According to r2SCAN + T-matrix and Boltzmann transport, an As substitutional on Ga in alpha-Ga2O3 (defect charge +2, conc. 1E20 cm-3, w/o free-carrier scattering, directional avg.) (remark: this method missed its lab check on dopants that give free carriers; the defect's scattering is probably a little low) has a reduction of the lattice thermal conductivity at 300 K of 5.9 % and an added thermal resistivity at 300 K of 3.8 m K/kW.
According to r2SCAN ΔSCF, the nearest metal to an H on metal at an O vacancy holding one H (charge -1; with two electrons trapped on metals) in amorphous InGaZnO4 (remark: not checked against measurements; a learned potential made the glass; without the cell's charged background, about 0.2 eV higher per unit of positive charge; some sites may ionize in a larger cell; some sites include a lasting rearrangement of the glass; most sites are probably less stable than at charge +1) has a core-level Zn 2p binding-energy shift (relative to its element's mean in the defect-free film, mean over 15 sites where that is Zn) of 0.14 eV, a core-level Zn 2p binding-energy shift (relative to its element's mean in the defect-free film, lowest of 15 sites where that is Zn) of -0.12 eV, a core-level Zn 2p binding-energy shift (relative to its element's mean in the defect-free film, highest of 15 sites where that is Zn) of 0.53 eV, a core-level Zn 2p binding-energy shift (relative to its element's mean in the defect-free film, mean over the 12 sites where it's bonded to 3 O and 1 H) of 0.15 eV and a core-level Zn 2p binding-energy shift (relative to its element's mean in the defect-free film, mean over the 3 sites where it's bonded to 4 O and 1 H) of 0.09 eV.
At the CCSD(T)//ωB97X-D3(BJ) level, the gas-phase ion-pair formation e⁻ + ZnEt(NCO) → Zn(NCO)⁻ + C2H5⁺ + e⁻ (remark: not checked against measurements) shows a thermochemical threshold energy at 0 K of 9.01 eV.
At the HSE06 hybrid DFT level, Pb on Si's site in β-Si3N4 (P63/m) (net spin 0 μB at charge 0 and 1 μB at charge -1) (remark: one charge is never the lowest (negative U); such values missed their lab check) shows a relaxation energy (charge 0, from the geometry of charge -1) of 1.01 eV, a Huang Rhys factor (charge 0, from the geometry of charge -1) of 18, an effective phonon energy (charge 0, along the 0/-1 configuration coordinate) of 49 meV, a relaxation energy (charge -1, from the geometry of charge 0) of 0.95 eV, a Huang Rhys factor (charge -1, from the geometry of charge 0) of 18 and an effective phonon energy (charge -1, along the 0/-1 configuration coordinate) of 44 meV.
At the scalar-relativistic r2SCAN level, an isolated pair of neutral Kr and Te atoms (lowest electronic state found, spin-unrestricted) shows an expectation value of S² (1.3 Å apart) of 0.00, an expectation value of S² (1.4 Å apart) of 0.00, an expectation value of S² (1.5 Å apart) of 0.00, an expectation value of S² (1.6 Å apart) of 0.00, an expectation value of S² (1.8 Å apart) of 0.00 and an expectation value of S² (2 Å apart) of 0.00.
At the LDA + Kubo-Greenwood on PBEsol geometries level, randomly distributed Al vacancies in tetragonal ZrAl3 (I4/mmm, tetragonal) (D0_23 structure, 2.9 defects per 100 lattice sites, i.e. 4% of the Al sublattice, static lattice, orientationally averaged) (remark: not checked against measurements) shows a residual resistivity of 55.4 μΩ cm and a residual resistivity per defect concentration of 19 μΩ cm per % of sites.
At the rev-vdW-DF2 on r2SCAN+rVV10 geometries level, one Ca atom on free-standing monolayer 1H-WS2 with two S vacancies, one in each face and as close as they can be (remark: not checked against measurements) shows a barrier to pass through the sheet from where it lands of 7.07 eV.
According to r2SCAN on r2SCAN+rVV10 geometries, a surface Al atom (bonded to 3 O, and to Se of the adsorbate; 0.6 Å above the adsorbate-free surface's top heavy atom) beside reacted H2Se (split into HSe (on Al) and H (on O)) on Al2O3(0001) (α phase, clean surface) (adsorbate coverage of 0.73 per nm²) (remark: other products may be lower) has a Bader charge of Al (ground state) of 2.42 e and a Bader charge of Al (with the core hole, counting its charge) of 2.61 e.
According to r2SCAN meta-GGA, N on O's site next to S on O's site in wurtzite ZnO (P63mc) (charge -1) has a Bader charge of Zn (mean over 2 atoms 3.6 Å from the defect's centre) of 1.27 e, a Bader charge of O (one atom 3.6 Å from the defect's centre) of -1.28 e, a Bader charge of Zn (one atom 3.7 Å from the defect's centre) of 1.18 e, a Bader charge of O (mean over 4 atoms 4.3 Å from the defect's centre) of -1.28 e and a Bader charge of O (one atom 4.9 Å from the defect's centre) of -1.28 e.
According to PBEsol on rescaled r2SCAN geometries (VASP), substitutional C on the In site at the (111) intrinsic stacking fault in cubic InSb (F-43m, cubic) (net charge +1, measured from its energy in the bulk on whichever side of the polar fault is lower in energy) (remark: not checked against measurements; the reference site may not be converged; uncertain by about 0.005 eV from the potential step across the fault) has a site energy (0.5 Å from the fault's middle towards the cation face, in hexagonal stacking) of -0.010 eV, a site energy (3.3 Å from the fault's middle towards the anion face, in hexagonal stacking) of 0.049 eV and a site energy (4.3 Å from the fault's middle towards the cation face, in cubic stacking) of -0.011 eV.
At the r2SCAN meta-GGA level, the 13 O atoms (those within 4 Å of the defect) at interstitial H (charge -1; as H on metal; nearest metals Ga at 1.6 Å, Ga at 1.7 Å, Ga at 2.9 Å, Ga at 3.1 Å and Ga at 3.2 Å) in In-Ga-Zn oxide (amorphous, 1:4:1 metal atomic ratio) (remark: not checked against measurements; a learned potential made the glass; usually not the lowest form at this charge; without the cell's charged background, about 0.2 eV higher per unit of positive charge) shows a mean initial-state O 1s binding-energy shift (relative to the same atoms without the defect) of -0.26 eV.
According to rev-vdW-DF2//r2SCAN+rVV10, the reaction Cl* + H* → HCl(g) (recombinative desorption) at two neighbouring atoms of a step's edge (Ge-Cl and Ge-H) on otherwise H-covered Si(001)-2×1 with unrebonded SB steps (4.73 nm² cell) (remark: r2SCAN+rVV10 missed its lab check on barriers; a spin crossing wasn't calculated; a state with two lone dangling bonds may have a lower, spin-polarized form; its electronic state is in doubt; the saddle may be that of another motion) has an overall barrier (largest rise from any state to a later one, desorption included) of 2.31 eV.